Computed values

compound; symmetry; case; method; energy of the lowest unoccupied d state above the CBM (G0W0 from r2SCAN+U) [eV]
FeTiO3; P-1; start: r²SCAN+U; spin-polarised G0W0@r2SCAN+U; 0.00